Calculated properties

| Compound | Space group | System | Theory | Remark | Result |
|---|---|---|---|---|---|
| CaCo2Ge2 | I4/mmm | - | WC | - | density of states within about 0.2 eV of the Fermi level 0.457 states/eV per atom |
| Zr3FeZn2 | P4/mmm | - | r2SCAN meta-GGA | - | density of states within about 0.2 eV of the Fermi level 0.597 states/eV per atom; spin polarisation near the Fermi level 8.67 %; largest spin moment on one atom 1.771 μB |
| Ga2CuV | #123 | - | r²SCAN-L | - | density of states within about 0.2 eV of the Fermi level 0.328 states/eV per atom; mean Fermi velocity 4.408 10⁵ m/s |
| AlHfSr2O6 | #225 | - | HSE12+SOC | - | density of states within about 0.2 eV of the Fermi level 0.345 states/eV per atom |
| Mg2YPt2 | I4/mmm | - | r2SCAN meta-GGA | - | density of states within about 0.2 eV of the Fermi level 0.470 states/eV per atom |
| InAl2AsBi2 | #156 | - | HSE06 hybrid DFT | - | density of states within about 0.2 eV of the Fermi level 0.044 states/eV per atom; shear modulus (Hill average) 24.82 GPa; Young's modulus (Hill average) 63.45 GPa; elastic constant C11 82.28 GPa; elastic constant C12 31.69 GPa; elastic constant C13 26.16 GPa |
| GaZnBa | #194 | - | MS2 | - | density of states within about 0.2 eV of the Fermi level 0.828 states/eV per atom |
| CaFeMnGe2 | I-4m2 | - | r2SCAN meta-GGA | - | density of states within about 0.2 eV of the Fermi level 0.629 states/eV per atom; spin polarisation near the Fermi level -19.04 %; largest spin moment on one atom 3.519 μB |
| CaCdAl4 | F-43m | - | GGA-PBEsol | - | density of states within about 0.2 eV of the Fermi level 0.495 states/eV per atom; Drude plasma energy (mean over directions) 5.970 eV; resistivity times mean free path, ρλ (mean over directions) 11.73 10⁻¹⁶ Ω m² |
| titanium monoselenide (TiSe) | #187 | on the lattice of TiS | GGA-PBEsol | - | density of states within about 0.2 eV of the Fermi level 0.171 states/eV per atom; mean Fermi velocity 2.548 10⁵ m/s |
| Ni2W | #63 | - | r²SCAN-L | - | density of states within about 0.2 eV of the Fermi level 0.446 states/eV per atom |
| VRuPtAu | Pmmm | -3% biaxial strain in the (100) plane | SOGGA | - | density of states within about 0.2 eV of the Fermi level 0.989 states/eV per atom; mean Fermi velocity 2.782 10⁵ m/s; spin polarisation near the Fermi level 49.54 %; largest spin moment on one atom 0.851 μB; energy relative to the unstrained cell 33.77 meV/atom; mean in-plane stress, positive in tension -13.29 GPa |
| GaRhV2 | #123 | - | r2SCAN meta-GGA | - | density of states within about 0.2 eV of the Fermi level 0.994 states/eV per atom; Drude plasma energy (mean over directions) 5.583 eV; Drude plasma energy (in the basal plane) 5.948 eV; Drude plasma energy (along c) 4.769 eV; resistivity times mean free path, ρλ (mean over directions) 6.488 10⁻¹⁶ Ω m²; resistivity times mean free path, ρλ (in the basal plane) 5.633 10⁻¹⁶ Ω m² |
| YCaS2 | #123 | - | HSE06 hybrid DFT | - | density of states within about 0.2 eV of the Fermi level 0.249 states/eV per atom; mean Fermi velocity 9.154 10⁵ m/s |
| AlInSrGe2 | #156 | - | HSE06 hybrid DFT | - | density of states within about 0.2 eV of the Fermi level 0.054 states/eV per atom; shear modulus (Hill average) 33.13 GPa; Young's modulus (Hill average) 82.11 GPa; elastic constant C11 114.3 GPa; elastic constant C12 31.51 GPa; elastic constant C13 25.03 GPa |
| Pd2Ta | #139 | - | r2SCAN meta-GGA | - | density of states within about 0.2 eV of the Fermi level 0.434 states/eV per atom; mean Fermi velocity 4.631 10⁵ m/s; Drude plasma energy (mean over directions) 4.265 eV; Drude plasma energy (in the basal plane) 4.303 eV; Drude plasma energy (along c) 4.187 eV; resistivity times mean free path, ρλ (mean over directions) 14.86 10⁻¹⁶ Ω m² |
| TiNiPtAl | F-43m | - | GGA-PBEsol | - | density of states within about 0.2 eV of the Fermi level 0.839 states/eV per atom; mean Fermi velocity 2.950 10⁵ m/s |
| GaMn2Cr | #225 | - | DFT-LDA | doubtful | density of states within about 0.2 eV of the Fermi level 1.060 states/eV per atom; mean Fermi velocity 2.455 10⁵ m/s; spin polarisation near the Fermi level -40.11 %; largest spin moment on one atom 3.181 μB |
| InNbTi | #107 | on the lattice of HfNbIn | HSE06 hybrid DFT | - | density of states within about 0.2 eV of the Fermi level 0.900 states/eV per atom; mean Fermi velocity 3.048 10⁵ m/s |
| ZrYB4 | #191 | - | LDA (VWN) | - | density of states within about 0.2 eV of the Fermi level 0.243 states/eV per atom |
| LuSi | Cmcm | on the lattice of HfSi | HSE06 hybrid DFT | - | density of states within about 0.2 eV of the Fermi level 0.417 states/eV per atom |
| Y2Ag | #123 | on the lattice of MgY2 | GGA-PBEsol | - | density of states within about 0.2 eV of the Fermi level 1.128 states/eV per atom; Drude plasma energy (mean over directions) 3.312 eV; Drude plasma energy (in the basal plane) 3.814 eV; Drude plasma energy (along c) 1.954 eV; resistivity times mean free path, ρλ (mean over directions) 15.27 10⁻¹⁶ Ω m²; resistivity times mean free path, ρλ (in the basal plane) 11.62 10⁻¹⁶ Ω m² |
| WVTi | #129 | - | HSE06 hybrid DFT | - | density of states within about 0.2 eV of the Fermi level 1.017 states/eV per atom |
| niobium tetrafluoride (NbF4) | #139 | +2% uniaxial strain along [100] | rVV10 | - | density of states within about 0.2 eV of the Fermi level 0.617 states/eV per atom; energy relative to the unstrained cell 4.134 meV/atom; uniaxial stress, positive in tension 4.937 GPa |
| ZnCaSi2 | #166 | on the lattice of CaZnGa2 | DFT-LDA | - | density of states within about 0.2 eV of the Fermi level 0.389 states/eV per atom; mean Fermi velocity 6.731 10⁵ m/s |
| MoTaN2 | #51 | - | HSE06 hybrid DFT | - | density of states within about 0.2 eV of the Fermi level 0.371 states/eV per atom |
| Ni5Re | #65 | - | DFT-LDA | - | density of states within about 0.2 eV of the Fermi level 0.990 states/eV per atom |
| SnAlPd | #216 | - | HSE03 | - | density of states within about 0.2 eV of the Fermi level 0.285 states/eV per atom; mean Fermi velocity 11.79 10⁵ m/s; shear modulus (Hill average) 32.81 GPa; Young's modulus (Hill average) 89.11 GPa; elastic constant C11 140.9 GPa; elastic constant C12 86.40 GPa |
| PtCu2Ag | #119 | - | OFR2 | - | density of states within about 0.2 eV of the Fermi level 0.344 states/eV per atom |
| A15 V3Ge | Pm-3n | +2.4% uniaxial strain along [110] | HSE06 hybrid DFT | - | density of states within about 0.2 eV of the Fermi level 0.851 states/eV per atom; energy relative to the unstrained cell 2.656 meV/atom; uniaxial stress, positive in tension 4.725 GPa |
| RhVMo2 | #123 | - | r2SCAN meta-GGA | - | density of states within about 0.2 eV of the Fermi level 1.020 states/eV per atom; mean Fermi velocity 3.096 10⁵ m/s; Drude plasma energy (mean over directions) 5.181 eV; Drude plasma energy (in the basal plane) 5.235 eV; Drude plasma energy (along c) 5.071 eV; resistivity times mean free path, ρλ (mean over directions) 7.901 10⁻¹⁶ Ω m² |
| Cu3Au-type Zn3Ti | - | - | DFT-LDA | - | density of states within about 0.2 eV of the Fermi level 0.759 states/eV per atom; mean Fermi velocity 3.683 10⁵ m/s; shear modulus (Hill average) 54.08 GPa; Young's modulus (Hill average) 142.0 GPa; elastic constant C11 159.5 GPa; elastic constant C12 109.7 GPa |